{"formula": "bare θ-TaN(0001), ending in Ta", "case": "ordered monolayer of the carboxylic acid C13H26O2 (R-COOH → RCOO* + ½ H2, R = dodecyl), coverage 4.48 molecules nm⁻², 1 per surface cell", "xc": "BEEF-vdW on rev-vdW-DF2 geometries", "remark": "not checked against measurements", "WF of the uncoated surface [eV]": 5.26}
{"formula": "pristine (111) facet of Pt", "case": "ordered monolayer of the alkyne C20H38 (R-C≡CH → RCC* + ½ H2, R = octadecyl), coverage 4.28 molecules nm⁻², 2 per surface cell", "xc": "BEEF-vdW on rev-vdW-DF2 geometries", "remark": "not checked against measurements", "WF of the uncoated surface [eV]": 5.92}
{"formula": "pristine (0001) facet of Co", "case": "ordered monolayer of the alkyne C8H6 (R-C≡CH → RCC* + ½ H2, R = phenyl), coverage 3.17 molecules nm⁻², 1 per surface cell", "xc": "optB88-vdW on rev-vdW-DF2 geometries", "remark": "not checked against measurements; noisy by about 0.05 eV", "WF of the uncoated surface [eV]": 5.24}
{"formula": "pristine (110) facet of Ta", "case": "ordered monolayer of the amine C8H19N (R-NH2 → RNH2*, R = octyl), coverage 3.72 molecules nm⁻², 2 per surface cell", "xc": "optB88-vdW on rev-vdW-DF2 geometries", "remark": "not checked against measurements; noisy by about 0.05 eV", "WF of the uncoated surface [eV]": 4.99}
{"formula": "bare Al(111)", "case": "ordered monolayer of the amine C12H27N (R-NH2 → RNH2*, R = dodecyl), 4.84 molecules per nm², 1 per cell", "xc": "BEEF-vdW on rev-vdW-DF2 geometries", "remark": "not checked against measurements", "WF of the uncoated surface [eV]": 4.32}
{"formula": "pristine (0001) facet of Re", "case": "ordered monolayer of the carboxylic acid C7H6O2 (R-COOH → RCOO* + ½ H2, R = phenyl), coverage 4.36 molecules nm⁻², 2 per surface cell", "xc": "BEEF-vdW on rev-vdW-DF2 geometries", "remark": "not checked against measurements", "WF of the uncoated surface [eV]": 5.23}
{"formula": "pristine (111) facet of Ir", "case": "ordered monolayer of the thiol C6H5F9S (R-SH → RS* + ½ H2, R = 1H,1H,2H,2H-perfluorohexyl), coverage 3.14 molecules nm⁻², 2 per surface cell", "xc": "optB88-vdW on rev-vdW-DF2 geometries", "remark": "not checked against measurements; noisy by about 0.05 eV", "WF of the uncoated surface [eV]": 5.78}
{"formula": "bare CoSi2(111), ending in a Si-Co-Si trilayer", "case": "ordered monolayer of the thiol C8H18S (R-SH → RS* + ½ H2, R = octyl), 3.28 molecules per nm², 2 per cell", "xc": "optB88-vdW on rev-vdW-DF2 geometries", "remark": "not checked against measurements; noisy by about 0.05 eV", "WF of the uncoated surface [eV]": 5.31}
{"formula": "bare β-Mo2N(001)", "case": "ordered monolayer of the phosphonic acid C8H19O3P (R-PO(OH)2 → RPO3H* + ½ H2, R = octyl), 3.69 molecules per nm², 2 per cell", "xc": "BEEF-vdW on rev-vdW-DF2 geometries", "remark": "not checked against measurements; r2SCAN+rVV10's magnetism here may be an artefact", "WF of the uncoated surface [eV]": 4.06}
{"formula": "pristine (110) facet of Mo", "case": "ordered monolayer of the carboxylic acid C7H5F9O2 (R-COOH → RCOO* + ½ H2, R = 1H,1H,2H,2H-perfluorohexyl), coverage 2.86 molecules nm⁻², 1 per surface cell", "xc": "optB88-vdW on rev-vdW-DF2 geometries", "remark": "not checked against measurements; noisy by about 0.05 eV", "WF of the uncoated surface [eV]": 4.84}
{"formula": "pristine (110) facet of Cu", "case": "ordered monolayer of the thiol C6H6S (R-SH → RS* + ½ H2, R = phenyl), coverage 3.19 molecules nm⁻², 2 per surface cell", "xc": "optB88-vdW on rev-vdW-DF2 geometries", "remark": "not checked against measurements; noisy by about 0.05 eV", "WF of the uncoated surface [eV]": 4.75}
{"formula": "pristine (111) facet of Au", "case": "ordered monolayer of the phosphonic acid C6H2F5O3P (R-PO(OH)2 → RPO3H* + ½ H2, R = pentafluorophenyl), coverage 3.43 molecules nm⁻², 2 per surface cell", "xc": "optB88-vdW on rev-vdW-DF2 geometries", "remark": "not checked against measurements; noisy by about 0.05 eV; without the herringbone reconstruction", "WF of the uncoated surface [eV]": 5.49}
{"formula": "bare RuO2(110)", "case": "ordered monolayer of the carboxylic acid C13H26O2 (R-COOH → RCOO* + H*, R = dodecyl, H* on a surface anion), 3.4 molecules per nm², 2 per cell", "xc": "optB88-vdW on rev-vdW-DF2 geometries", "remark": "not checked against measurements; r2SCAN+rVV10's magnetism here may be an artefact; noisy by about 0.05 eV", "WF of the uncoated surface [eV]": 5.76}
{"formula": "bare RuAl(110) surface", "case": "ordered monolayer of the phosphonic acid C4H11O3P (R-PO(OH)2 → RPO3* + H2, R = butyl), coverage 3.19 molecules nm⁻², 2 per surface cell", "xc": "BEEF-vdW on rev-vdW-DF2 geometries", "remark": "not checked against measurements; r2SCAN+rVV10's magnetism here may be an artefact", "WF of the uncoated surface [eV]": 4.91}
{"formula": "pristine (111) facet of Ag", "case": "ordered monolayer of the amine C4H11N (R-NH2 → RNH2*, R = butyl), coverage 5.56 molecules nm⁻², 2 per surface cell", "xc": "BEEF-vdW on rev-vdW-DF2 geometries", "remark": "not checked against measurements", "WF of the uncoated surface [eV]": 4.65}
{"formula": "bare TiN(100) surface", "case": "ordered monolayer of the alkyne C12H5F17 (R-C≡CH → RCC* + ½ H2, R = 1H,1H,2H,2H-perfluorodecyl), coverage 3.74 molecules nm⁻², 2 per surface cell", "xc": "optB88-vdW on rev-vdW-DF2 geometries", "remark": "not checked against measurements; noisy by about 0.05 eV", "WF of the uncoated surface [eV]": 3.19}
{"formula": "pristine (0001) facet of Ti", "case": "ordered monolayer of the carboxylic acid C9H18O2 (R-COOH → RCOO* + ½ H2, R = octyl), coverage 3.85 molecules nm⁻², 2 per surface cell", "xc": "BEEF-vdW on rev-vdW-DF2 geometries", "remark": "not checked against measurements; r2SCAN+rVV10's magnetism here may be an artefact", "WF of the uncoated surface [eV]": 4.53}
{"formula": "bare WC(0001), ending in W", "case": "ordered monolayer of the carboxylic acid C19H38O2 (R-COOH → RCOO* + ½ H2, R = octadecyl), coverage 4.55 molecules nm⁻², 1 per surface cell", "xc": "rev-vdW-DF2", "remark": "not checked against measurements", "WF of the uncoated surface [eV]": 5.14}